| formula | functional | remark | result |
|---|---|---|---|
| R32 Ni3Se2(01-12) on P212121 BaSiO3(001) | r2SCAN+rVV10 | - | shortest distance across 1.94 Å; interface dipole 1.07 eV |
| Ni3Sn4(20-1) contact on HfSiO4(100) | r2SCAN+rVV10 with HSE06 band edges | this method failed a lab check: a barrier's change between two metals on one substrate | electron barrier 2.54 eV; hole barrier 4.75 eV |
| Sb2Te2Se(0001)/cubic LaAlO3(110) interface | r2SCAN+rVV10 | - | work of separation 0.375 J/m²; shortest distance across 3.20 Å; interface dipole -0.188 eV |
| Si(111)–ZrSi interface | r²SCAN | - | interface energy 0.858 J/m² |
| Ge(111) deposited on SrGa2Te4(110), coincidence cell 2 | r2SCAN+rVV10 with HSE06 band edges | - | valence offset (film less substrate) 1.02 eV; conduction offset (film less substrate) 0.839 eV |
| MgAl2Se4(0001)/GaAs(111)B interface | r2SCAN+rVV10 | - | work of separation 0.306 J/m²; shortest distance across 2.59 Å; interface dipole -0.984 eV |
| P42/mnm MgF2(100) on P21/c Bi2O3(010) | r2SCAN+rVV10 | - | work of separation 0.462 J/m²; shortest distance across 2.02 Å; interface dipole 1.48 eV |
| Fm-3m Au(111) on Fm-3m Rb2S(110), fit 2 | r2SCAN+rVV10 | this method failed a lab check: work of separation | work of separation 0.777 J/m² |